Calculated properties

Hf3Ir3PbBi2 intermetallic [Imm2] | r2SCAN | bulk modulus 148 GPa
Ti4ReOsPd2 intermetallic [P4/mmm] | PBE | D_calc 10.50 g cm⁻³ | energy above the convex hull of competing phases 22 meV atom⁻¹ | cohesive energy per atom 6.17 eV per atom | electronic DOS g(EF) 0.93 per eV per atom
Mn2Al3Si (manganese aluminum silicide) [C2] | PBE | volume 12.8 Å^3/atom
CrWF6 [I4/m] | r2SCAN+U | theoretical Eg^dir 3.09 eV
SrSiAs2 [I-42d] | HSE06 | theoretical Eg^dir 1.58 eV
B8O9S3 [P1] | PBE | D_calc 0.82 g cm⁻³ | energy above the convex hull of competing phases -4 meV atom⁻¹ | cohesive energy per atom 6.25 eV per atom
CON2S2 [P2_1/m] | r2SCAN+D4 | volume 16.0 Å^3/atom
Li5Fe3O8 (lithium iron oxide) [F222], gap: HSE06, wavelength: 589, thickness: 500 | an independent-particle absorption spectrum (r2SCAN+U, shifted to HSE06's gap) | theoretical blueshift of the optical absorption onset from the electronic band gap 0.12 eV | real refractive index (589 nm) 2.96 | optical birefringence at 589 nm 0.304
V11Ir2Si3 (vanadium iridium silicide) [Pmm2] | r2SCAN | D_calc 8.19 g cm⁻³ | energy above the convex hull of competing phases 47 meV atom⁻¹ | cohesive energy per atom 5.52 eV per atom | electronic DOS g(EF) 0.90 per eV per atom
Na2CuFeO4 (sodium copper iron oxide) [P2_1/m] | r2SCAN+U | theoretical Eg^dir 1.02 eV
MgScAlO4 (magnesium scandium aluminum oxide) [P2/m] | PBE | D_calc 3.45 g cm⁻³ | energy above the convex hull of competing phases 31 meV atom⁻¹ | cohesive energy per atom 6.17 eV per atom
Mn2O3 [C2/c] | r2SCAN+rVV10 | total magnetic moment per atom 0.40 μB/atom
Sr2ZnTeO6 [C2/m] | HSE06 | volume 12.6 Å^3/atom
Na3LiFe4O8 (sodium lithium iron oxide) [P4_332] | r2SCAN | volume 10.1 Å^3/atom
CsSbF6 [F-43m] | HSE06 | theoretical Eg^dir 8.18 eV | D_calc 2.91 g cm⁻³ | energy above the convex hull of competing phases 31 meV atom⁻¹
ErMgF5 (erbium magnesium fluoride) [P2_1/m] | r2SCAN | D_calc 4.68 g cm⁻³
TlLuMg3S5 (thallium lutetium magnesium sulfide) [P2/m] | r2SCAN+rVV10, harmonic | lowest Γ-point optical phonon frequency (r2SCAN, negative if imaginary) 25 1/cm | highest Γ-point phonon frequency without LO-TO splitting (r2SCAN) 377 1/cm | lowest r2SCAN phonon frequency at zone-boundary points q = G/2 (negative if imaginary) 22 1/cm | frequency of the leading phonon instability in r²SCAN (negative, 0 if no mode is unstable) 0 1/cm | maximum phonon wavenumber at the r2SCAN level 387 1/cm | average phonon frequency (r2SCAN) 194 1/cm
CsNaSn2F6 (cesium sodium tin fluoride) [P6_3mc] | r2SCAN | D_calc 3.51 g cm⁻³ | energy above the convex hull of competing phases 87 meV atom⁻¹ | cohesive energy per atom 3.96 eV per atom
NaBa2CuO3 (sodium barium copper oxide) [P4/mmm] | PBE | volume 19.7 Å^3/atom
CuRhF6 (copper rhodium fluoride) [R-3] | r2SCAN | volume 11.4 Å^3/atom
MnAlAs2 [I-42d] | r2SCAN | total magnetic moment per atom 1.00 μB/atom
ZrCoZnAl4 [P4/mmm] | r2SCAN | shear modulus G 87 GPa | modulus of elasticity in tension 211 GPa
LaRhZn2 [Pnma] | r2SCAN | volume 19.6 Å^3/atom
Mn4Cu2CdP4 (manganese copper cadmium phosphide) [Pmm2] | r2SCAN | volume 17.4 Å^3/atom